Calculated properties

We ran r²SCAN+rVV10 with HSE06 band edges on the Cu (100)/ML phosphorene junction (remark: this method failed a lab check: a barrier's change between two contacts, against spectra) and found that its n-SBH is 0.399 eV and its p-SBH is 1.118 eV.
We ran r²SCAN+rVV10 on hexagonal VB<sub>2</sub> (10-12)/cubic PbSe (100) (remark: this method failed a lab check: work of separation) and found that its ideal work of separation is 2.15 J/m2.
We ran r²SCAN with HSE06 band edges on the α-FeSi<sub>2</sub>–Si (110) interface, with S segregation (remark: this method failed its lab check) and found that its n-SBH is 0.25 eV and its p-SBH is 0.87 eV.
When the cubic HfO<sub>2</sub> (111)/tetragonal BaZrN<sub>2</sub> (001) interface is calculated with r²SCAN+rVV10 with HSE06 band edges, the valence-band edge of HfO<sub>2</sub> above that of BaZrN<sub>2</sub> is -2.82 eV and the conduction-band edge of HfO<sub>2</sub> above that of BaZrN<sub>2</sub> is 0.63 eV.
We ran r²SCAN with HSE06 band edges on the LaIr<sub>5</sub>–SiGe (110) interface (remark: this method failed its lab check) and found that its n-SBH is 0.76 eV and its p-SBH is 0.27 eV.
We ran a dielectric-dependent hybrid with spin–orbit coupling on the interface of KNbO<sub>3</sub> with KTa<sub>x</sub>Sb<sub>1−x</sub>O<sub>3</sub> (x = 0.5), (001) orientation, at the in-plane lattice constant of SrTiO<sub>3</sub> (remark: this method failed a lab check: barrier for electrons) and found that its conduction-band edge of KTa<sub>0.5</sub>Sb<sub>0.5</sub>O<sub>3</sub> above that of KNbO<sub>3</sub> is 1.940 eV.
When cubic VRh<sub>3</sub> (100)/orthorhombic FeSe<sub>2</sub> (101) is calculated with r²SCAN+rVV10 (remark: this method failed a lab check: work of separation), the ideal work of separation is 2.73 J/m2.
We ran r²SCAN with HSE06 band edges on the IrSn–GaP (100) interface (remark: this method failed its lab check) and found that its n-SBH is 1.24 eV and its p-SBH is 0.99 eV.